First-principles data

HSE predicts that AlBN2 in No. 160 (fixed GaBN2 cell) has a calculated VBM–CBM gap of 4.40 eV.
r²SCAN predicts that Ni5CuAl4 in No. 123 has a calculated VBM–CBM gap of 0.00 eV.
GGA-PBEsol predicts that lonsdaleite Ge (under +1.5% shear between [0001] and [1-100]) has a calculated VBM–CBM gap of 0.00 eV.
GGA-PBEsol predicts that ZrTaNi2Si4 in No. 99 has a calculated VBM–CBM gap of 0.00 eV.